Calculated properties

Sr2CoTeO6 in P21/c by r2SCAN+U shifted to the HSE06 gap => RI (long-wavelength limit) 1.95, high-frequency dielectric constant 3.81, real part of the complex refractive index at 589 nm 1.99, long-wavelength Δn 0.011, birefringence at a wavelength of 589 nm 0.011, Abbe value 31
C18H17FO2S in P-1 by r2SCAN+rVV10 shifted to the HSE06 gap => RI (long-wavelength limit) 1.79, high-frequency dielectric constant 3.20, real part of the complex refractive index at 589 nm 1.84, long-wavelength Δn 0.213, birefringence at a wavelength of 589 nm 0.243, Abbe value 21
Fr3ThF7 in Cm by r2SCAN shifted to the HSE06 gap => RI (long-wavelength limit) 1.50, high-frequency dielectric constant 2.25, real part of the complex refractive index at 589 nm 1.51, long-wavelength Δn 0.008, birefringence at a wavelength of 589 nm 0.008, Abbe value 78
Ba$_3$Ni$_6$V$_2$O$_8$(AsO$_4$)$_4$ in P1 by r2SCAN+U shifted to the HSE06 gap => RI (long-wavelength limit) 1.92, high-frequency dielectric constant 3.69, real part of the complex refractive index at 589 nm 1.96, long-wavelength Δn 0.007, birefringence at a wavelength of 589 nm 0.009, Abbe value 32